Relaxed structures from a DFT study of Si on Ga's site next to interstitial H in GaAs (F-43m)

They can include metastable forms and reference structures, such as a clean host or a free molecule. Learned potentials proposed many of the starting structures, and made any amorphous part.

A periodic cell (As128Ga127HSi), relaxed in DD-r2SCAN (8.6% exact exchange):
257
Lattice="-11.3152 11.3152 11.3152 11.3152 -11.3152 11.3152 11.3152 11.3152 -11.3152" pbc="T T T"
As 12.73 7.074 -7.074
As 9.897 9.898 -7.069
As 7.074 12.731 -7.074
Ga 5.656 5.656 -5.658
Ga 11.315 5.657 -5.658
Ga 8.481 8.482 -5.656
Ga 5.657 11.315 -5.658
As 12.729 4.242 -4.244
As 9.9 7.071 -4.243
As 15.557 7.069 -4.242
As 7.071 9.901 -4.243
As 4.242 12.73 -4.244
As 7.069 15.557 -4.242
Ga 5.66 2.832 -2.828
Ga 11.314 2.828 -2.829
Ga 2.831 5.66 -2.828
Ga 8.486 5.657 -2.829
Ga 14.143 5.655 -2.827
Ga 5.656 8.486 -2.829
Ga 11.315 8.486 -2.828
Ga 2.828 11.314 -2.829
Ga 8.485 11.315 -2.828
Ga 5.655 14.144 -2.827
As 7.072 1.414 -1.415
As 12.728 1.414 -1.415
As 9.9 4.242 -1.414
As 15.559 4.241 -1.414
As 4.257 4.258 -1.417
As 1.414 7.072 -1.415
As 7.077 7.077 -1.415
As 12.728 7.071 -1.414
As 4.242 9.9 -1.414
As 9.903 9.904 -1.414
As 1.413 12.729 -1.415
As 7.07 12.729 -1.414
As 4.24 15.559 -1.414
Ga 5.659 0.002 0.002
Ga 11.314 0.004 0.004
Ga 16.97 0 0.001
Ga 2.837 2.837 -0.016
Ga 8.485 2.83 0.002
Ga 14.142 2.828 -0.001
Ga 19.766 2.832 -0.04
Ga 0.002 5.66 0.002
Ga 5.666 5.666 0.002
Ga 11.313 5.658 0.001
Ga 2.829 8.485 0.002
Ga 8.489 8.49 0
Ga 0.003 11.314 0.004
Ga 5.657 11.314 0.001
Ga 2.828 14.142 -0.001
Ga 0 16.97 0.001
Ga 2.832 19.767 -0.04
Si 0.358 0.359 0.359
H 1.237 1.238 1.238
As 7.072 -1.415 1.414
As 12.728 -1.415 1.414
As 4.238 1.409 1.409
As 9.9 1.419 1.419
As 15.555 1.413 1.414
As 21.154 1.433 1.433
As 1.409 4.239 1.409
As 7.072 4.244 1.417
As 12.727 4.242 1.414
As -1.416 7.072 1.414
As 4.243 7.072 1.417
As 9.899 7.072 1.415
As 1.418 9.9 1.419
As 7.071 9.9 1.415
As -1.416 12.729 1.414
As 4.242 12.728 1.414
As 1.413 15.555 1.414
As 1.433 21.155 1.433
Ga 5.66 -2.828 2.832
Ga 11.314 -2.83 2.828
Ga 2.837 -0.017 2.838
Ga 8.485 0.001 2.83
Ga 14.142 -0.001 2.828
Ga 19.766 -0.04 2.832
Ga -0.017 2.837 2.837
Ga 5.653 2.825 2.825
Ga 11.313 2.835 2.836
Ga 16.97 2.826 2.826
Ga -2.828 5.66 2.832
Ga 2.824 5.654 2.825
Ga 8.485 5.659 2.833
Ga 14.142 5.655 2.828
Ga 0.001 8.485 2.83
Ga 5.658 8.486 2.833
Ga 11.312 8.487 2.829
Ga -2.83 11.314 2.828
Ga 2.835 11.313 2.836
Ga 8.486 11.313 2.829
Ga -0.001 14.142 2.828
Ga 5.654 14.142 2.828
Ga 2.826 16.97 2.826
Ga -0.04 19.767 2.832
As 12.729 -4.244 4.243
As 9.9 -1.415 4.243
As 15.559 -1.414 4.241
As 1.409 1.409 4.239
As 7.072 1.417 4.244
As 12.727 1.414 4.242
As 4.24 4.24 4.24
As 15.558 4.242 4.242
As 1.416 7.072 4.244
As 7.073 7.074 4.248
As 12.727 7.069 4.24
As -1.415 9.9 4.243
As 9.898 9.899 4.245
As -4.245 12.73 4.243
As 1.413 12.728 4.242
As 7.068 12.728 4.24
As -1.415 15.559 4.241
As 4.241 15.559 4.242
As 4.257 -1.417 4.258
As -1.418 4.258 4.258
As 9.902 4.254 4.254
As 4.253 9.903 4.254
Ga 5.656 -5.658 5.657
Ga 11.315 -5.658 5.657
Ga 2.831 -2.828 5.661
Ga 8.486 -2.829 5.657
Ga 14.144 -2.827 5.655
Ga 0.002 0.002 5.66
Ga 5.666 0.002 5.667
Ga 11.313 0 5.658
Ga -2.828 2.832 5.66
Ga 2.824 2.825 5.654
Ga 8.485 2.833 5.659
Ga 14.142 2.827 5.655
Ga -5.658 5.656 5.657
Ga 0.002 5.666 5.667
Ga 5.655 5.656 5.656
Ga 11.312 5.675 5.675
Ga -2.83 8.486 5.657
Ga 2.833 8.486 5.659
Ga 8.486 8.487 5.669
Ga 14.14 8.48 5.653
Ga -5.659 11.315 5.657
Ga 0 11.314 5.658
Ga 5.674 11.313 5.675
Ga -2.828 14.144 5.655
Ga 2.827 14.142 5.655
Ga 8.479 14.14 5.653
As 12.73 -7.074 7.075
As 9.9 -4.243 7.071
As 15.557 -4.242 7.07
As 1.414 -1.415 7.073
As 7.077 -1.416 7.077
As 12.728 -1.414 7.071
As -1.416 1.414 7.073
As 4.243 1.417 7.072
As 9.899 1.415 7.072
As 1.416 4.244 7.073
As 7.073 4.248 7.074
As 12.727 4.24 7.069
As -1.416 7.077 7.077
As 4.247 7.074 7.074
As 9.907 7.098 7.098
As 15.557 7.069 7.07
As -4.244 9.901 7.071
As 1.414 9.9 7.072
As 7.097 9.907 7.098
As 12.713 9.881 7.064
As -7.074 12.731 7.075
As -1.415 12.729 7.071
As 4.24 12.728 7.069
As 9.88 12.714 7.064
As -4.243 15.557 7.07
As 7.069 15.557 7.07
Ga 8.482 -5.656 8.482
Ga 5.656 -2.829 8.486
Ga 11.315 -2.828 8.486
Ga 2.829 0.001 8.486
Ga 8.489 0 8.49
Ga 0.001 2.83 8.486
Ga 5.658 2.833 8.486
Ga 11.312 2.829 8.487
Ga -2.83 5.657 8.486
Ga 2.833 5.659 8.486
Ga 8.486 5.669 8.487
Ga 14.14 5.653 8.48
Ga -5.657 8.482 8.482
Ga 0 8.49 8.49
Ga 5.668 8.487 8.487
Ga 11.275 8.548 8.549
Ga -2.829 11.315 8.486
Ga 2.828 11.313 8.487
Ga 8.548 11.275 8.549
Ga 5.653 14.14 8.48
As 9.897 -7.069 9.898
As 7.071 -4.243 9.901
As 4.242 -1.415 9.9
As 9.903 -1.415 9.904
As 1.418 1.419 9.901
As 7.071 1.415 9.9
As -1.415 4.242 9.9
As 9.898 4.244 9.899
As 4.253 4.254 9.903
As -4.244 7.071 9.901
As 1.414 7.072 9.9
As 7.097 7.098 9.908
As 12.713 7.064 9.881
As -7.069 9.898 9.898
As -1.415 9.904 9.904
As 4.244 9.899 9.899
As 7.063 12.714 9.881
As 10.052 10.053 10.053
Ga 5.657 -5.658 11.315
Ga 2.828 -2.83 11.315
Ga 8.485 -2.828 11.315
Ga 0.003 0.004 11.315
Ga 5.657 0 11.314
Ga -2.83 2.828 11.315
Ga 2.835 2.835 11.313
Ga 8.486 2.829 11.313
Ga -5.659 5.657 11.316
Ga 0 5.658 11.314
Ga 5.674 5.675 11.313
Ga -2.829 8.486 11.315
Ga 2.828 8.487 11.313
Ga 8.548 8.548 11.275
As 7.074 -7.074 12.731
As 4.242 -4.244 12.73
As 1.413 -1.415 12.729
As 7.07 -1.414 12.729
As -1.416 1.414 12.729
As 4.242 1.414 12.728
As -4.245 4.242 12.73
As 1.413 4.242 12.728
As 7.068 4.24 12.728
As -7.074 7.074 12.731
As -1.415 7.071 12.729
As 4.24 7.069 12.728
As 9.88 7.064 12.714
As 7.063 9.881 12.714
Ga 5.655 -2.827 14.144
Ga 2.828 -0.001 14.142
Ga -0.001 2.828 14.142
Ga 5.654 2.827 14.143
Ga -2.828 5.655 14.144
Ga 2.827 5.655 14.143
Ga 8.479 5.653 14.141
Ga 5.653 8.48 14.141
As 7.069 -4.242 15.558
As 4.24 -1.414 15.56
As 1.413 1.413 15.556
As -1.415 4.241 15.56
As 4.241 4.242 15.559
As -4.243 7.069 15.558
As 7.069 7.069 15.557
Ga 0 0 16.971
Ga 2.826 2.826 16.971
Ga 2.832 -0.04 19.767
Ga -0.04 2.832 19.767
As 1.433 1.433 21.155

A periodic cell (As128Ga127HSi, charge +2), relaxed in r2SCAN:
257
Lattice="-11.3358 11.3358 11.3358 11.3358 -11.3358 11.3358 11.3358 11.3358 -11.3358" pbc="T T T"
Si 11.316 11.236 -11.236
As 12.735 9.893 -9.893
As 9.954 12.711 -9.939
Ga 11.292 8.462 -8.462
Ga 8.49 11.294 -8.488
As 7.079 7.078 -7.078
As 12.753 7.078 -7.077
As 9.913 9.911 -7.062
As 7.097 12.751 -7.094
Ga 5.664 5.66 -5.66
Ga 11.327 5.661 -5.661
Ga 16.986 5.68 -5.68
Ga 14.16 8.503 -5.661
Ga 5.672 11.33 -5.671
Ga 8.505 14.163 -5.663
Ga 5.674 16.994 -5.675
Ga 8.488 8.489 -5.649
Ga 11.331 11.332 -5.647
As 18.403 4.261 -4.261
As 15.579 7.088 -4.251
As 4.256 12.751 -4.257
As 7.087 15.582 -4.254
As 4.255 18.412 -4.257
As 7.081 4.246 -4.246
As 12.751 4.25 -4.249
As 4.25 7.085 -4.249
As 9.915 7.079 -4.243
As 7.081 9.918 -4.245
As 12.75 9.917 -4.242
Ga 5.676 2.826 -2.826
Ga 11.333 2.834 -2.834
Ga 16.98 2.847 -2.847
Ga 2.835 5.698 -2.81
Ga 8.498 5.663 -2.826
Ga 14.163 5.67 -2.834
Ga 5.666 8.503 -2.827
Ga 11.331 8.498 -2.827
Ga 2.837 11.338 -2.836
Ga 8.5 11.333 -2.828
Ga 5.671 14.165 -2.837
Ga 2.844 16.986 -2.846
As 7.093 1.416 -1.415
As 12.75 1.419 -1.418
As 18.389 1.418 -1.418
As 4.24 4.241 -1.419
As 9.919 4.25 -1.415
As 15.58 4.253 -1.416
As 1.416 7.113 -1.417
As 7.079 7.079 -1.415
As 12.75 7.083 -1.415
As 4.252 9.923 -1.416
As 9.915 9.915 -1.414
As 1.417 12.75 -1.419
As 7.084 12.752 -1.417
As 4.252 15.58 -1.419
As 1.42 18.396 -1.417
As 1.589 1.158 -1.158
Ga 5.695 -0.003 0.003
Ga 11.333 0.004 -0.003
Ga 16.98 -0.009 0.009
Ga 8.508 2.837 0.006
Ga 14.163 2.832 -0.001
Ga 19.823 2.81 -0.033
Ga 0.017 5.709 0.002
Ga 5.666 5.669 0.011
Ga 11.335 5.667 0.002
Ga 17.008 5.656 -0.003
Ga 2.841 8.519 0.012
Ga 8.499 8.498 0.002
Ga 14.174 8.493 -0.003
Ga 0.001 11.339 0.003
Ga 5.669 11.338 0.001
Ga 2.831 14.165 -0.004
Ga 8.497 14.172 -0.005
Ga -0.005 16.983 0.005
Ga 5.661 17.004 -0.008
Ga 2.84 19.81 -0.026
Ga 2.904 2.889 0.117
As 7.093 -1.421 1.421
As 12.752 -1.411 1.411
As 18.403 -1.423 1.424
As 9.92 1.42 1.419
As 15.58 1.417 1.42
As 12.751 4.25 1.417
As 1.406 4.275 1.435
As 7.088 4.254 1.421
As -1.419 7.091 1.42
As 4.253 7.091 1.422
As 9.918 7.084 1.417
As 15.593 7.075 1.416
As 1.418 9.925 1.424
As 7.083 9.918 1.416
As 12.754 9.912 1.411
As -1.421 12.75 1.421
As 4.244 12.75 1.412
As 9.915 12.753 1.41
As 1.414 15.578 1.419
As 7.077 15.59 1.412
As -1.423 18.398 1.425
As 4.242 18.423 1.423
As 4.292 1.406 1.453
Ga 5.666 -2.83 2.83
Ga 11.329 -2.82 2.821
Ga 16.989 -2.847 2.848
Ga 8.507 0.006 2.835
Ga 14.163 -0.001 2.837
Ga 11.336 2.838 2.838
Ga 17.005 2.826 2.83
Ga -2.827 5.664 2.833
Ga 8.507 5.673 2.84
Ga 14.174 5.66 2.829
Ga 0.004 8.509 2.838
Ga 5.674 8.507 2.842
Ga 11.34 8.498 2.827
Ga -2.837 11.334 2.838
Ga 2.838 11.339 2.843
Ga 8.502 11.336 2.824
Ga -0.005 14.163 2.838
Ga 5.65 14.176 2.819
Ga -2.848 16.986 2.848
Ga 2.824 16.997 2.833
Ga 2.84 0.026 2.862
Ga 0.031 2.829 2.853
Ga 5.698 2.849 2.867
Ga 2.846 5.69 2.855
As 7.078 -4.246 4.246
As 12.76 -4.229 4.23
As 4.242 -1.423 4.249
As 9.919 -1.412 4.248
As -1.417 4.236 4.243
As 15.592 4.245 4.246
As -4.247 7.078 4.247
As 12.752 7.077 4.244
As 9.917 9.916 4.245
As 7.062 12.746 4.227
As 4.243 15.587 4.248
As 15.584 -1.416 4.254
As 1.42 1.417 4.276
As 7.097 1.416 4.265
As 12.751 1.418 4.251
As 4.255 4.257 4.26
As 9.92 4.257 4.258
As 1.416 7.092 4.259
As 7.089 7.089 4.258
As -1.418 9.919 4.252
As 4.258 9.92 4.261
As -4.257 12.751 4.257
As 1.414 12.751 4.253
As -1.421 15.58 4.257
Ga 11.316 -5.619 5.619
Ga 14.182 8.482 5.647
Ga 8.447 14.195 5.611
Ga 8.49 -2.818 5.656
Ga 14.167 -2.829 5.673
Ga 5.661 0.008 5.668
Ga 11.335 0.005 5.666
Ga 2.844 2.846 5.686
Ga 8.51 2.839 5.679
Ga 14.174 2.829 5.663
Ga 0.006 5.661 5.666
Ga 5.674 5.676 5.678
Ga 11.342 5.67 5.675
Ga -2.829 8.496 5.663
Ga 2.838 8.507 5.677
Ga 8.509 8.504 5.672
Ga -0.001 11.335 5.67
Ga 5.672 11.339 5.68
Ga -2.838 14.163 5.674
Ga 2.827 14.171 5.666
As 12.787 -7.029 7.029
As 9.869 12.737 7.019
As 9.911 -4.233 7.076
As 7.077 -1.412 7.082
As 12.752 -1.411 7.083
As -1.418 1.417 7.093
As 4.252 1.419 7.092
As 9.921 1.416 7.088
As 12.754 4.244 7.082
As 1.418 4.254 7.092
As 7.087 4.254 7.09
As -1.416 7.078 7.079
As 4.256 7.09 7.091
As 9.919 7.093 7.1
As -4.248 9.915 7.082
As 1.415 9.919 7.086
As 7.106 9.921 7.103
As 12.742 9.901 7.062
As -7.096 12.755 7.095
As -1.417 12.751 7.086
As 4.244 12.752 7.083
Ga 11.022 -8.171 8.171
Ga -8.432 11.219 8.447
Ga 8.447 -5.61 8.477
Ga 5.651 -2.818 8.496
Ga 11.327 -2.814 8.496
Ga 2.831 0.004 8.507
Ga 8.497 0.005 8.499
Ga 0.003 2.834 8.507
Ga 5.671 2.838 8.507
Ga 11.339 2.829 8.502
Ga -2.826 5.657 8.497
Ga 2.838 5.673 8.507
Ga 8.505 5.664 8.509
Ga -5.638 8.469 8.488
Ga 0 8.498 8.498
Ga 5.669 8.506 8.51
Ga 11.367 8.483 8.507
Ga -2.828 11.33 8.499
Ga 2.827 11.337 8.504
Ga 8.488 11.369 8.526
H 11.886 -9.378 9.378
As 9.869 -7.018 9.935
As 7.062 -4.227 9.926
As 4.244 -1.412 9.922
As 9.915 -1.41 9.919
As 1.417 1.419 9.922
As 7.084 1.417 9.92
As -1.415 4.248 9.92
As 9.917 4.243 9.92
As 4.256 4.257 9.921
As -4.239 7.071 9.92
As 1.415 7.086 9.918
As 7.097 7.094 9.921
As -7.044 9.883 9.93
As -1.415 9.917 9.916
As 4.244 9.916 9.919
As 9.954 9.94 9.961
Ga 8.502 -2.823 11.336
Ga 0.001 -0.003 11.333
Ga 5.669 0 11.334
Ga 2.837 2.836 11.334
Ga 8.5 2.828 11.339
Ga -0.001 5.67 11.332
Ga 5.673 5.671 11.342
Ga -2.829 8.501 11.33
Ga 2.827 8.5 11.337
Ga 8.49 8.488 11.378
As 4.252 1.417 12.749
As 1.417 4.253 12.747
As -1.417 7.088 12.748
As 7.106 -7.103 12.751
As 7.083 -1.415 12.754
As 7.081 4.245 12.754
As 4.248 7.083 12.752
Ga 5.674 -2.842 14.165
Ga 2.841 -0.011 14.153
Ga -0.009 2.84 14.15
Ga 5.666 2.827 14.169
Ga -2.846 5.68 14.154
Ga 2.831 5.663 14.165
As 4.253 -1.422 15.581
As 1.416 1.417 15.559
As 4.25 4.249 15.587
As -1.425 4.26 15.569
Ga 0.017 -0.002 16.963
Ga 5.666 -0.011 17.003
Ga 2.835 2.81 16.974

A periodic cell (As128Ga127HSi), relaxed in r2SCAN:
257
Lattice="-11.3358 11.3358 11.3358 11.3358 -11.3358 11.3358 11.3358 11.3358 -11.3358" pbc="T T T"
As 12.754 7.087 -7.086
As 9.916 9.916 -7.082
As 7.086 12.754 -7.086
Ga 5.666 5.667 -5.668
Ga 11.335 5.667 -5.668
Ga 8.497 8.498 -5.666
Ga 5.667 11.336 -5.668
As 12.753 4.25 -4.251
As 9.918 7.084 -4.251
As 7.084 9.919 -4.251
As 4.25 12.753 -4.251
As 15.585 7.082 -4.249
As 7.082 15.586 -4.249
Ga 5.67 2.837 -2.833
Ga 11.335 2.833 -2.834
Ga 2.837 5.671 -2.833
Ga 8.501 5.667 -2.834
Ga 14.169 5.666 -2.832
Ga 5.666 8.502 -2.834
Ga 11.335 8.502 -2.833
Ga 2.833 11.335 -2.834
Ga 8.501 11.336 -2.833
Ga 5.665 14.17 -2.832
As 7.085 1.417 -1.418
As 12.751 1.416 -1.418
As 15.587 4.248 -1.416
As 4.265 4.266 -1.42
As 9.918 4.25 -1.417
As 1.416 7.085 -1.418
As 7.09 7.09 -1.418
As 12.752 7.084 -1.417
As 4.25 9.918 -1.417
As 9.921 9.922 -1.417
As 1.416 12.752 -1.418
As 7.083 12.752 -1.417
As 4.248 15.588 -1.416
Ga 5.669 0.002 0.003
Ga 11.334 0.004 0.004
Ga 17.001 0 0.001
Ga 2.842 2.843 -0.017
Ga 8.5 2.835 0.002
Ga 14.167 2.833 -0.001
Ga 19.802 2.838 -0.039
Ga 0.002 5.67 0.003
Ga 5.676 5.677 0.002
Ga 11.334 5.668 0.001
Ga 2.834 8.501 0.002
Ga 8.505 8.505 0
Ga 0.003 11.335 0.004
Ga 5.667 11.334 0.001
Ga 2.833 14.168 -0.001
Ga 0 17.001 0.001
Ga 2.837 19.802 -0.04
Si 0.357 0.358 0.358
H 1.238 1.239 1.239
As 7.085 -1.418 1.417
As 12.751 -1.418 1.417
As 4.246 1.412 1.412
As 9.918 1.421 1.422
As 15.583 1.416 1.416
As 21.191 1.436 1.437
As 1.411 4.246 1.412
As 12.751 4.25 1.416
As 7.085 4.252 1.42
As -1.418 7.085 1.417
As 4.251 7.085 1.42
As 9.917 7.085 1.417
As 1.421 9.918 1.422
As 7.084 9.918 1.417
As -1.418 12.752 1.416
As 4.249 12.751 1.416
As 1.415 15.584 1.416
As 1.436 21.192 1.437
Ga 5.67 -2.833 2.837
Ga 11.335 -2.835 2.834
Ga 2.842 -0.017 2.843
Ga 8.5 0.001 2.835
Ga 14.167 -0.001 2.834
Ga 19.802 -0.04 2.838
Ga -0.018 2.843 2.843
Ga 5.664 2.83 2.83
Ga 11.333 2.841 2.841
Ga 17.001 2.831 2.832
Ga -2.834 5.671 2.837
Ga 2.829 5.664 2.83
Ga 8.501 5.669 2.839
Ga 14.168 5.665 2.833
Ga 0.001 8.501 2.835
Ga 5.669 8.502 2.839
Ga 11.333 8.502 2.834
Ga -2.835 11.335 2.834
Ga 2.84 11.334 2.841
Ga 8.502 11.334 2.834
Ga -0.001 14.168 2.834
Ga 5.665 14.168 2.833
Ga 2.831 17.001 2.832
Ga -0.04 19.802 2.838
As 15.587 -1.417 4.249
As 1.411 1.412 4.246
As 4.247 4.248 4.248
As 15.586 4.25 4.25
As 12.75 7.082 4.248
As 7.081 12.751 4.248
As -1.417 15.588 4.249
As 4.249 15.587 4.25
As 12.753 -4.252 4.25
As 4.265 -1.42 4.266
As 9.918 -1.417 4.25
As 7.085 1.419 4.252
As 12.751 1.416 4.25
As -1.421 4.266 4.266
As 9.92 4.262 4.262
As 1.419 7.085 4.252
As 7.086 7.086 4.256
As -1.418 9.918 4.25
As 4.261 9.921 4.262
As 9.916 9.917 4.252
As -4.252 12.753 4.25
As 1.416 12.751 4.25
Ga 5.666 -5.668 5.667
Ga 11.335 -5.668 5.668
Ga 2.837 -2.833 5.671
Ga 8.501 -2.834 5.667
Ga 14.169 -2.832 5.666
Ga 0.002 0.002 5.67
Ga 5.676 0.002 5.677
Ga 11.334 0 5.668
Ga -2.834 2.837 5.671
Ga 2.829 2.83 5.664
Ga 8.501 2.838 5.669
Ga 14.168 2.832 5.666
Ga -5.669 5.667 5.667
Ga 0.002 5.677 5.677
Ga 5.666 5.666 5.666
Ga 11.333 5.685 5.685
Ga -2.835 8.502 5.667
Ga 2.838 8.502 5.669
Ga 8.502 8.502 5.679
Ga 14.166 8.495 5.664
Ga -5.669 11.336 5.668
Ga 0 11.334 5.668
Ga 5.685 11.333 5.686
Ga -2.833 14.17 5.666
Ga 2.832 14.168 5.666
Ga 8.495 14.166 5.663
As 12.754 -7.087 7.087
As 9.918 -4.251 7.084
As 15.585 -4.25 7.082
As 1.416 -1.418 7.085
As 7.09 -1.418 7.09
As 12.752 -1.417 7.084
As -1.418 1.417 7.086
As 4.251 1.419 7.085
As 9.917 1.417 7.085
As 12.75 4.248 7.082
As 1.419 4.252 7.085
As 7.086 4.256 7.087
As -1.419 7.09 7.09
As 4.255 7.086 7.087
As 9.925 7.111 7.111
As 15.585 7.082 7.083
As -4.252 9.919 7.084
As 1.417 9.918 7.085
As 7.11 9.926 7.111
As 12.737 9.898 7.077
As 9.898 12.737 7.077
As -7.087 12.754 7.087
As -1.418 12.752 7.084
As 4.247 12.751 7.082
As -4.25 15.586 7.082
As 7.082 15.586 7.083
Ga 8.497 -5.667 8.498
Ga 5.666 -2.834 8.502
Ga 11.335 -2.834 8.502
Ga 2.834 0.001 8.501
Ga 8.505 0 8.506
Ga 0.001 2.835 8.501
Ga 5.669 2.838 8.502
Ga 11.333 2.834 8.503
Ga -2.835 5.667 8.502
Ga 2.838 5.669 8.502
Ga 8.502 5.679 8.502
Ga 14.166 5.663 8.495
Ga -5.667 8.498 8.498
Ga 0 8.505 8.506
Ga 5.678 8.502 8.502
Ga -2.834 11.336 8.502
Ga 2.833 11.334 8.503
Ga 5.663 14.166 8.495
Ga 11.295 8.564 8.564
Ga 8.564 11.296 8.564
As 9.916 -7.082 9.916
As 7.084 -4.251 9.919
As 4.25 -1.417 9.919
As 9.921 -1.417 9.922
As 1.421 1.421 9.919
As 7.084 1.417 9.918
As -1.418 4.25 9.919
As 4.261 4.262 9.921
As 9.916 4.252 9.917
As -4.252 7.084 9.919
As 1.417 7.085 9.918
As 7.11 7.111 9.926
As 12.737 7.077 9.899
As -7.082 9.916 9.916
As -1.418 9.922 9.922
As 4.252 9.917 9.917
As 7.076 12.737 9.899
As 10.071 10.072 10.072
Ga 5.667 -5.668 11.336
Ga 2.833 -2.835 11.335
Ga 8.501 -2.834 11.336
Ga 0.003 0.004 11.335
Ga 5.667 0 11.335
Ga -2.835 2.833 11.335
Ga 2.84 2.841 11.334
Ga 8.502 2.834 11.334
Ga -5.669 5.667 11.336
Ga 0 5.668 11.335
Ga 5.685 5.685 11.334
Ga -2.834 8.501 11.336
Ga 2.833 8.502 11.334
Ga 8.564 8.564 11.296
As 9.898 7.077 12.737
As 7.076 9.898 12.737
As 7.086 -7.086 12.754
As 4.25 -4.252 12.754
As 1.416 -1.418 12.752
As 7.083 -1.417 12.752
As -1.418 1.416 12.752
As 4.249 1.416 12.751
As 1.416 4.25 12.751
As 7.081 4.248 12.751
As -4.252 4.25 12.754
As -7.087 7.087 12.754
As -1.418 7.084 12.752
As 4.247 7.082 12.751
Ga 5.665 -2.832 14.17
Ga 2.833 -0.001 14.168
Ga -0.001 2.833 14.168
Ga 5.665 2.832 14.168
Ga -2.833 5.665 14.17
Ga 2.832 5.665 14.169
Ga 8.495 5.663 14.167
Ga 5.663 8.495 14.167
As 7.082 -4.25 15.586
As 4.248 -1.417 15.588
As 1.415 1.416 15.584
As -1.417 4.248 15.588
As 4.249 4.25 15.587
As -4.25 7.082 15.586
As 7.082 7.082 15.586
Ga 0 0 17.001
Ga 2.831 2.831 17.001
Ga 2.837 -0.04 19.803
Ga -0.04 2.838 19.803
As 1.436 1.436 21.192
